DFT results

Task: estimate the MACE-MPA-0 (machine-learned potential) result for cobalt at the nickel position in MnRh4NiGa2 (P4/mmm, #123) (1 in 4).
Answer: substitutional energy 0.16 eV

Task: estimate the optB88-vdW result for a 2D slab of ruthenium(III) iodide (R-3, #148) (1 layer).
Answer: energy of cleavage 0.33 J m⁻²

Q: What does HSE06 give for Ti6RhCu (I4/mmm, #139) (remark: doubtful: it includes the strain energy of another functional's geometry)?
A: The enthalpy of formation is -0.26 eV/atom.

Q: What does PBEsol give for Ge2SnSiO8 (Imm2)?
A: The static k value is 15.3.

Task: estimate the HISS result for Hf4Zr2AlAs2 (Amm2).
Answer: mean density of states in a window of roughly ±0.4 eV centred on EF 0.241 states/eV per atom and excess enthalpy over a mechanical mixture of P-62m Zr6AlAs2 and P-62m Hf6AlAs2 29.41 meV atom⁻¹

Task: estimate the MS1 result for Ag4TaNb3O12 (Im-3m, #229).
Answer: direction-averaged hole mass mh (harmonic mean) 1.605 mₑ

Q: What does r²SCAN give for LaAu2GaSi (P4/nmm, #129)?
A: The atomic volume is 20.2 Å3/atom.

Task: estimate the LDA result for antimony at the tellurium position (site 1 of 2) in Zn4STe3 (Amm2, #38) (1 in 12).
Answer: calculated energy of the lowest unoccupied state relative to the highest occupied state 0.000 eV and calculated largest energy gap near the Fermi level 0.371 eV

Task: estimate the r²SCAN result for rhenium at the ruthenium position (next to 5 As and 1 P) in Ru2As3P (Pm, #6) (1 in 8).
Answer: total magnetic moment per cell 1 Bohr magnetons and highest spin moment of any atom 0.561 Bohr magnetons

Task: estimate the HISS result for a (010) slab of PtGeTe (Pca21, #29) (18.9 Å film).
Answer: electron affinity 5.06 eV

Task: estimate the PBEsol result for the (110) surface of CsSnS3 (P-1) (14.4 Å film).
Answer: E_vac − E_VBM 5.26 eV

Task: estimate the TM result for B substituting for C (5-fold site) in CaC2-III (C2/m) (1 in 16) (remark: doubtful).
Answer: calculated largest energy gap near the Fermi level 0.822 eV

Task: estimate the BEEF-vdW result for Sc3Zr3MnAs2 (P31m, #157).
Answer: mean density of states in a window of roughly ±0.4 eV centred on EF 1.159 states/eV per atom

Task: estimate the HSE06 result for phosphorus at the carbon position in Zr4SiC2 (Cmcm, #63) (1 in 8).
Answer: mean density of states in a window of roughly ±0.4 eV centred on EF 0.359 states/eV per atom

Q: What does PBEsol give for the (100) surface of LuCoO3 perovskite (Pnma) (5.4 Å film)?
A: The surface formation energy is 1.62 J m⁻².

Task: estimate the PBEsol result for Ba3CaNi (R-3m, #166).
Answer: unit-cell parameter a 8.556 Å and unit cell dimension c 10.44 Å

Task: estimate the HSE06 result for Ta4Nb2VC7 (R3m).
Answer: enthalpy of formation -0.69 eV/atom

Task: estimate the MACE-MPA-0+D3(BJ) (machine-learned potential) result for In substituting for Zr in Rb2ZrCl4Br2 (C2/m) (1 in 4).
Answer: substitutional energy 3.79 eV

Task: estimate the r²SCAN result for cobalt at the nickel position in Zr2Ti3Ni2 (C2/m, #12) (1 in 8).
Answer: unit-cell parameter a 10.27 Å, unit-cell parameter b 3.962 Å, unit cell dimension c 6.659 Å, mean dopant–neighbour distance over the 10 closest atoms 2.702 Å and volume change per atom -0.284 %

Q: What does TASK give for ZrPt2Se5Te (Cm)?
A: The direction-averaged hole mass mh (harmonic mean) is 0.858 mₑ.

Q: What does r²SCAN give for neutral hydrogen in an interstitial position in Zr6VSb2 (P31m, #157) (27-atom cell, from the pure elements)?
A: The defect formation enthalpy ΔHf is -0.70 eV.

Task: estimate the PBEsol result for sulfur at the carbon position in Ti3C2Si (P63/mmc, #194) (1 in 16).
Answer: substitutional energy 0.13 eV

Q: What does PBEsol give for a neutral Si vacancy in ThFe2Si2 (I4/mmm) (25-atom cell, from the pure elements)?
A: The defect formation enthalpy ΔHf is 4.41 eV.

Task: estimate the LDA result for a (010) slab of Mg2ZnTe3 (Cc, #9) (6.7 Å film) (remark: doubtful: it includes the strain energy of another functional's geometry).
Answer: surface formation energy 0.47 J m⁻²